- C₅H₃Cl₂HgI₂N (No. 15): r2SCAN+D3(BJ) orientationally averaged effective hole mass (harmonic average) 1.124 mₑ
- silicon(IV) oxide (No. 182), -2.4% uniaxial strain along [11-20], other dimensions held: TASK (remark: doubtful: the cells may differ in a second way, such as a distortion that only some of them made, so their differences needn't come from the stated change) orientationally averaged effective hole mass (harmonic average) 1.938 mₑ
- Li₂SrNb₂O₇ (No. 139): SCAN orientationally averaged effective hole mass (harmonic average) 1.669 mₑ
- NaYAg₂Cl₆ (No. 146), at 6 GPa: DFT-PBEsol (remark: doubtful: it relaxed to a cell whose proportions differ from the given one's by over 8%) orientationally averaged effective hole mass (harmonic average) 1.143 mₑ